Computed values

With r2SCAN, we obtain for Eu$_3$O$_4$Cl (space group No. 119) a heat of formation of -2.98 eV per atom.